Within DFT-r2SCAN, a film with its surfaces parallel to the (001) planes of CaIn2Ir4Sn4 intermetallic (≈14-Å-thick layer, indices in the ordered crystal's lattice basis) is found to have a workfunction of 4.77 eV.

The (0 0 1) facet of tetragonal Ca8Y intermetallic (I4/mmm, no. 139) (8.2 Å thick film) was studied in DFT-PBEsol, where its workfunction equals 2.69 eV.